Computed values

Compound	Space group	System	Theory	Remark	Surface energy σ [J/m^2]	measured
Ca2GeO4(112) surface	Cmc21, orthorhombic	-	DFT-r2SCAN	perhaps lowered by a distortion	0.76	-
GaNa2KO3(111) surface	Pnma, orthorhombic	-	DFT-r2SCAN	-	0.73	-
In6HgTe4(011) surface	P-1, triclinic	-	r2SCAN+rVV10	-	0.41	-
GaZnAgS3(101) surface	C2221, orthorhombic	-	DFT-r2SCAN	-	0.47	-
Sr2CN2F2(0001) surface	P-3m1, trigonal	-	DFT-r2SCAN	-	0.44	-
BaSb2O6(2-1-12) surface	P-31m, trigonal	-	DFT-r2SCAN	-	0.95	-
Zr2LiS4(111) surface	Fd-3m, cubic	-	r2SCAN+rVV10	-	0.81	-
WLa6O12(0001) surface	R-3, rhombohedral	-	DFT-r2SCAN	-	0.70	-
SnCd2SiAs4(102) surface	I-4, tetragonal	-	r2SCAN+rVV10	-	0.74	-
Ca2Pd2Sn	C2/c	(11-1) surface	DFT-r2SCAN	-	0.90	-
CdSr3O4(0001) surface	R-3c, rhombohedral	-	DFT-r2SCAN	perhaps lowered by a distortion	0.71	-
8H-SiC(21-30) surface	-	-	DFT-r2SCAN	-	3.40	SiC (phase not stated): mean surface energy = 2.8 J/m² (ceramic)
Ba2P2Se6(010) surface	P21/c, monoclinic	-	r2SCAN+rVV10	-	0.43	-
IrMn3(10-13) surface	P63/mmc, hexagonal	-	DFT-r2SCAN	-	1.97	-
Zn3Mg2SeS4(118) surface	I-4m2, tetragonal	-	r2SCAN+rVV10	-	0.74	-
Ga2Ta(131) surface	Cmcm, orthorhombic	-	DFT-r2SCAN	-	1.64	-
Sr3Ra3Sb2N2(11-22) surface	P63/mmc, hexagonal	-	r2SCAN+rVV10	-	0.74	-
Rb5Sb2As2(001) surface	C2/m, monoclinic	-	DFT-r2SCAN	perhaps lowered by a distortion	0.20	-
LiSrIn4	Immm	(121) surface	DFT-r2SCAN	perhaps lowered by a distortion	0.62	-
Bi2O2Se(001) surface	I4/mmm, tetragonal	-	r2SCAN+rVV10	-	0.67	-
Sr2MnSbO6	I4/m	(121) surface	DFT-r2SCAN	may be polar	1.31	-
NbMo5	Cmmm	(041) surface	r2SCAN+rVV10	-	3.61	-
CrLiCsO4(10-2) surface	P21/c, monoclinic	no spin	DFT-r2SCAN	-	0.34	-
ZnAl2O4 spinel	Fd-3m	(100) surface	DFT-r2SCAN	may be polar	2.29	-
Mn6Si2B(10-10) surface	P-62m, hexagonal	-	DFT-r2SCAN	-	2.10	-
V2Mn3Al	Cmmm	(100) surface	DFT-r2SCAN	-	2.13	-
HoSc4Mg5	P4/mmm	(001) surface	DFT-r2SCAN	-	1.06	-
InCuSiTe4(101) surface	I-4, tetragonal	-	r2SCAN+rVV10	-	0.49	-
Cd2Au3Ba(111) surface	Pnma, orthorhombic	-	DFT-r2SCAN	-	0.70	-
Ga2Ag3Ca(110) surface	Cmmm, orthorhombic	-	DFT-r2SCAN	-	0.85	-
Nb5Ge4(011) surface	Pnma, orthorhombic	-	DFT-PBEsol	-	1.84	-
V5GeB2	I4/mcm	(001) surface	r2SCAN+rVV10	-	2.96	-